compound	space group	case	functional	remark	result	measured
Bi₂Sb₂S₃Te₃	Cm	-	r2SCAN+D3(BJ)	-	volume 29.2 Å3/atom	-
Ti₂ZrS₆	P3̄m1	V_{S}⁰ (site 1 of 3), 36 atoms per supercell	r2SCAN+D3(BJ)	-	mean outward NN displacement Δr around the defect 0.035 Å; largest host-atom relaxation distance 0.035 Å	-
VReSe₄	-	free-standing 2D crystal	MS2	doubtful: it includes the strain energy of another functional's geometry	formation enthalpy -0.58 eV per atom	-
SnO	Pmn2₁	free-standing 2D crystal, 1 monolayer	PBE0@PBE	-	valence band maximum below the vacuum level 6.37 eV	SnO (P4/nmm): ionisation energy = 4.65 eV (film, p-type, measured in air, photoelectron spectroscopy in air)
Ti₅CN₄	R3̄m	V_{N}⁰ (site 2 of 2), 40 atoms per supercell	PBE	-	DOS near EF (about ±0.4 eV) 0.393 states/eV per atom	-
TaNbC	P3m1	(112̄0)-oriented surface, 4.7 Å thick film	PBE	-	workfunction 3.51 eV	-
Zr₂CSn MAX phase	-	Ge_{Sn}, with 12.5% germanium	PBE	-	DOS near EF (about ±0.4 eV) 0.362 states/eV per atom	-
Ba₄SeS₇	P1	-	MACE-MPA-0+D3(BJ) (machine-learned potential)	-	bulk modulus 38 GPa	-
CoCuGaAs	Pmn2₁	-	PET-OMat-S (machine-learned potential)	-	volume 14.2 Å3/atom	-
LaB₆	Pm3̄m	Al_{B}, 1/24 substitution	PBE+D4	doubtful: it includes the strain energy of another functional's geometry	energy of substitution 3.85 eV	-
1T-TiSe₂	P3̄m1	free-standing 2D crystal, number of layers: 3	r²SCAN	-	workfunction 5.47 eV	-
WMoSe₃Te	P3m1	I_{Se} (site 6 of 6), with 16.7% iodine	LDA	doubtful	total spin moment ms of the cell 0.000 μ_B; highest spin magnetic moment among all atomic sites 0.000 μ_B	-
L12 CoPd₃	-	-	PBE	doubtful: it includes the strain energy of another functional's geometry	mixing energy relative to Pd and Co in the Fm3̄m structure 46.53 meV atom⁻¹	-
BiSb₃Se₂Te₄	Cm	free-standing 2D crystal, 1 monolayer	PBE+D3(BJ)	-	electron affinity χ 4.29 eV	-
HfZrTiSnS₈	-	free-standing 2D crystal	vdW-DF-C09	-	orientationally averaged effective hole mass (harmonic average) 0.321 m0	-
delta-Al₃Ni₂	-	Zn_{Al} (11-fold site), 1/18 substitution	PBE	-	unit-cell edge length a 4.033 Å; unit-cell parameter c 4.928 Å; average distance from the impurity site to the 11 nearest atoms 2.683 Å; atomic volume change ΔΩ/Ω0 0.040 %	-
rhombohedral SbI₃	R3̄	free-standing 2D crystal, 1 monolayer	r2SCAN+D3(BJ)	-	cleaving energy 0.18 J/m²	-
MoO₃	-	free-standing 2D crystal	PBEsol	-	valence band maximum below the vacuum level 8.49 eV	-
YAl₄N₅	C2/m	(100)-oriented surface, 17.4 Å thick film	LDA	-	electron affinity χ 5.30 eV	-
cristobalite-like BPO₄	-	substitutional vanadium on the P site, 1/5 substitution	r²SCAN	-	calculated largest Eg near the Fermi energy 3.783 eV; calculated HOMO-LUMO gap 3.783 eV	-
BaSrO₂	R3̄m	(112̄0)-oriented surface, 3.8 Å thick film	PBE	-	average nearest-neighbour interatomic distance 2.340 Å; extent of the slab's atomic coordinates along the surface normal 1.960 Å; minimum interatomic distance 2.320 Å	-
K₄AgAuSb₂	C2/m	-	PBE	doubtful	static dielectric constant 13.5	-
SiGe₅N₈	Pm	V_{Ge}⁰ (site 1 of 5), 28 atoms per supercell	mBJ	-	total spin moment ms of the cell 4 μ_B; highest spin magnetic moment among all atomic sites 0.623 μ_B	-
SiC	P6̄m2	free-standing 2D crystal, 1 monolayer	PBE0@PBE	-	calculated E_gap 4.02 eV	bulk SiC (phase not stated): band gap = 3.2 eV
hcp Ag	-	(0001)-oriented surface, 19.1 Å thick film	PW91	-	workfunction 4.35 eV	Ag (phase not stated): work function = 4.43 eV (approximate, surface-state dependent, photoelectric effect)
BaSrPI	R3m	(112̄0)-oriented surface, 4.6 Å thick film	HSE06@PBE	-	electron affinity χ 1.69 eV	-
FeSi-type RuSi	P213	(001) surface, 7.1 Å film	HSE06	-	workfunction 4.74 eV	-
GeSiN₂O	Cc	(010)-oriented surface, 11.2 Å thick film	HSE06@PBE	-	valence band maximum below the vacuum level 7.50 eV	-
CuInSnO4	Imma	-	vdW-DF-cx	-	DOS near EF (about ±0.4 eV) 0.252 states/eV per atom; spin polarisation of the electronic states near the Fermi level -31.06 %; highest spin magnetic moment among all atomic sites 0.190 μ_B	-
SnGe₅Si₂	P3m1	V_{Sn}⁰, 32 atoms per supercell	GFN1-xTB (tight binding)	-	DOS near EF (about ±0.4 eV) 0.319 states/eV per atom	-
trirutile Fe₂TeO₆	-	-	HSE06	not the ground state	highest spin magnetic moment among all atomic sites 2.602 μ_B	ordered moment = 4.19 μB (for Fe, 4.2 K)
CsRbH₄P₂O₈	Pm	-	PBE	doubtful: the cell and its end members may not have kept one structure	energy relative to the composition-weighted average of CsH₂PO₄ and RbH₂PO₄ in their P21/m forms 1.764 meV atom⁻¹	-